Simulation summary

tetragonal CuNd2O4 [I4/mmm] by r²SCAN -> net magnetic moment μ 0.82 μB per atom
tetragonal NbZr2VO8 [I-4] by PBE0+D3(BJ)-ATM -> net magnetic moment μ 0.17 μB per atom
trigonal Ga2FeS4 by LDA (VWN) -> net magnetic moment μ 0.52 μB per atom
(110) cubic MnCo2Ti surface [Fm-3m], 6.0 Å thick layer by DFT-LDA -> net magnetic moment μ 0.95 μB per atom
cubic Ti4FeMnO8 [F-43m] by GGA-PBEsol -> net magnetic moment μ 0.48 μB per atom
ZrCoH3 [Cmcm], (100) surface, 3.5 Å film by DFT-LDA -> net magnetic moment μ 0.23 μB per atom
α-Sr2VO4 [I4/mmm], (001) surface, 18.9 Å film by r²SCAN -> net magnetic moment μ 0.14 μB per atom
(11-20) hexagonal Cr2SbTe surface [P-6m2], 8.0 Å thick layer by GGA-PBEsol -> net magnetic moment μ 1.59 μB per atom